1. Ac3O4 (space group I-43d): r²SCAN energy of formation -3.2 eV/atom
2. MgAl3C2N (space group P63/mmc): r²SCAN+rVV10 energy of formation -0.5 eV/atom
3. CaUB4C4 (space group P4/mnc): r²SCAN energy of formation -0.4 eV/atom
4. Ge2NF (space group I-42d): r²SCAN energy of formation -0.2 eV/atom
5. Li2Ga2SiTe2S4 (space group I-42d): r²SCAN energy of formation -0.9 eV/atom
6. CoNb11As4Te12 (space group Pm): r²SCAN energy of formation -0.6 eV/atom
7. Pd5Tl3 (space group Pmma): r²SCAN energy of formation -0.2 eV/atom
8. Tl2S (space group P-3m1): r²SCAN+rVV10 energy of formation -0.4 eV/atom; vs observed: Tl2S (R-3): formation enthalpy -97.1 kJ/mol (298 K)
9. Pb31BiTe32 (space group Pm-3m): r²SCAN+rVV10 energy of formation -0.5 eV/atom
10. ScCo2As (space group Fm-3m): r²SCAN energy of formation -0.4 eV/atom
11. Ti3AgAu2Al3 (space group Cmcm): r²SCAN energy of formation -0.4 eV/atom
12. YHfSb (space group P4/nmm): r²SCAN energy of formation -0.9 eV/atom
13. CsNi12CuZn9As2 (space group P4/mmm): GGA-PBEsol energy of formation -0.3 eV/atom
14. Ca2Ni3O8 (space group C2/m): r²SCAN+U energy of formation -1.6 eV/atom
15. KAuTe (space group P63/mmc): r²SCAN energy of formation -0.8 eV/atom
16. Mg4MoZn5Sn6As16 (space group P-4): r²SCAN+rVV10 energy of formation -0.2 eV/atom